When the Zr–Zr complex (Zr_Al–Zr_Al) in AlN (charge -2, atom: Zr with 5 N at 2.14 to 2.73 Å and 1 Zr at 2.74 Å, part of the defect) is calculated with PBEsol ΔSCF on r2SCAN geometries (remark: such values missed their lab check, which had only other elements; less sure, as charge may have moved towards the hole), the Zr 3d core-level binding energy shift relative to substitutional Zr on the Al site in charge state +1 is -4.22 eV. We ran PBEsol ΔSCF on r2SCAN geometries on Zr on Y's site next to interstitial O in cubic Y2O3 (space group Ia-3) (charge +1, on the Y site with 6 O at 2.25 to 2.33 Å, atom: Zr with 7 O at 2.12 to 2.22 Å, part of the defect) (remark: such values missed their lab check, which had only other elements) and found that its Zr 3d core-level binding energy shift relative to substitutional Zr on the Y site in charge state +1 is -0.12 eV. When a Zr atom (bonded to 6 O at 2.04 to 2.24 Å; 3.6 Å from the defect's centre; 3.6 Å into the amorphous ZrO2 from the interface) at an O vacancy (charge 0; 4.2 Å into the amorphous ZrO2 from the interface) in a stack of amorphous ZrO2 on amorphous Al2O3 is calculated with PBEsol ΔSCF on HSE06 geometries (remark: atoms' shifts narrowly missed their lab check; one small model of the interface; includes a wider rearrangement of the stack), the Zr 3d binding energy shift with respect to the same atom without the defect is -0.67 eV, the initial-state part of the defect-induced Zr 3d BE shift (same atom, with vs. without the defect) is -0.24 eV and the final-state contribution to the Zr 3d core-level shift relative to the same atom without the defect is -0.43 eV. We ran r2SCAN ΔSCF on a Zr atom (bonded to 6 O at 2.07 to 2.33 Å and 1 N at 2.35 Å; bonded to the added N; 3.0 Å into the monoclinic ZrO2(010) from the electrode's outer plane) at N on O's site (0.7 Å outside the electrode's outer plane) in a stack of monoclinic ZrO2(010) between TiN(001) electrodes with 5.5 more O per nm² (remark: atoms' shifts narrowly missed their lab check; one small model of the interface; includes a wider rearrangement of the stack; atoms move off their sites; without the defect, a final state screened by an electron from the metal, up to 1 eV under the poorly screened one; a final state screened by an electron from the metal, up to 1 eV under the poorly screened one) and found that its Zr 3d binding energy shift with respect to the same atom without the defect is 0.10 eV. We ran HSE06 ΔSCF on a Zr atom (bonded to 7 O at 2.10 to 2.27 Å; 2.8 Å from the defect's centre; 4.1 Å into the orthorhombic Hf0.5Zr0.5O2 from the interface) at interstitial H (charge +1; 3.9 Å into the orthorhombic Hf0.5Zr0.5O2 from the interface) in a stack of o-phase Hf0.5Zr0.5O2(100) on an amorphous SiO2 layer (remark: atoms' shifts narrowly missed their lab check; one small model of the interface; the alloy is an ordered stand-in) and found that its Zr 3d binding energy shift with respect to the same atom without the defect is 0.20 eV. We ran r2SCAN ΔSCF on the Zr–Nb complex (Zr_Hf–Nb_Hf) in monoclinic HfO2 (space group P21/c) (charge +1, atom: Zr with 7 O at 2.04 to 2.25 Å, part of the defect) (remark: such values missed their lab check, which had only other elements) and found that its Zr 3d core-level binding energy shift relative to substitutional Zr on the Hf site in charge state 0 is 0.26 eV, its initial-state Zr 3d binding-energy shift with respect to the Zr_Hf defect with charge 0 is 0.27 eV and its core-hole screening contribution to the Zr 3d binding-energy shift with respect to substitutional Zr_Hf with charge 0 is -0.01 eV. We ran PBEsol ΔSCF on r2SCAN geometries on a Zr dopant on a Sc site (Zr_Sc) in C-type O3Sc2 (charge -1, on the Sc site with 6 O at 2.08 to 2.16 Å, atom: Zr with 6 O at 2.07 to 2.35 Å, part of the defect) (remark: such values missed their lab check, which had only other elements) and found that its Zr 3d core-level binding energy shift relative to substitutional Zr on the Sc site in charge state +1 is -1.65 eV. We ran r2SCAN ΔSCF on a Zr atom (bonded to 7 O at 2.06 to 2.28 Å; bonded to the added O; 2.7 Å into the orthorhombic Hf0.5Zr0.5O2 from the electrode's outer plane that the polarization points towards) at interstitial O (1.9 Å into the orthorhombic Hf0.5Zr0.5O2 from the electrode's outer plane that the polarization points towards) in a stack of slab of orthorhombic Hf0.5Zr0.5O2 between the (001) faces of two tungsten electrodes, with a further 6.0 O atoms per square nanometre (remark: atoms' shifts narrowly missed their lab check; one small model of the interface; the stack has a lower, rebuilt form; includes a wider rearrangement of the stack; without the defect, a final state screened by an electron from the metal, up to 1 eV under the poorly screened one; a final state screened by an electron from the metal, up to 1 eV under the poorly screened one) and found that its Zr 3d binding energy shift with respect to the same atom without the defect is -0.06 eV. We ran PBEsol ΔSCF on HSE06 geometries on a Zr atom (bonded to 6 O at 1.98 to 2.30 Å; 2.4 Å from the defect's centre; 3.2 Å into the amorphous Hf0.5Zr0.5O2 from the SiO2/Hf0.5Zr0.5O2 interface nearest the channel's lower face) at an O vacancy (charge +2; 0.9 Å into the amorphous Hf0.5Zr0.5O2 from the SiO2/Hf0.5Zr0.5O2 interface nearest the channel's lower face) in a stack of Si(001)/SiO2/Hf0.5Zr0.5O2 stack (remark: atoms' shifts narrowly missed their lab check; one small model of the interface; includes a wider rearrangement of the stack; atoms move off their sites; a final state kept from drawing electrons into an empty level) and found that its Zr 3d BE shift (reference: mean peak position inside the amorphous Hf0.5Zr0.5O2, defect absent) is 0.18 eV, its initial-state contribution to the Zr 3d core-level shift relative to the mean line position inside defect-free amorphous Hf0.5Zr0.5O2 is 0.24 eV and its Zr 3d final-state shift, referenced to the mean peak position in the interior of the pristine amorphous Hf0.5Zr0.5O2 is -0.06 eV. When the Zr–Mg complex (Zr_In–Mg_In) in bixbyite In2O3 (space group Ia-3) (charge 0, on the In site with 6 O at 2.18 Å and the In site with 6 O at 2.13 to 2.23 Å, atom: Zr with 6 O at 2.05 to 2.20 Å, part of the defect) is calculated with HSE06 ΔSCF on r2SCAN geometries (remark: such values missed their lab check, which had only other elements), the Zr 3d core-level binding energy shift relative to substitutional Zr on the In site in charge state +1 is -0.44 eV. We ran r2SCAN ΔSCF on the Y–La complex (Y_Hf–La_Zr) in ordered Hf0.5Zr0.5O2 (space group Pc) (polar orthorhombic phase, Hf and Zr in alternate (001) planes, charge 0, atom: Zr with 8 O at 2.00 to 2.51 Å, 3.5 Å from the defect) (remark: such values missed their lab check, which had only other elements) and found that its Zr 3d core-level shift (CLS) referenced to the ideal bulk crystal is 0.03 eV, its initial-state component of the zirconium 3d XPS chemical shift, referenced to the defect-free host is 0.00 eV and its final-state contribution to the Zr 3d core-level shift relative to the perfect crystal is 0.03 eV.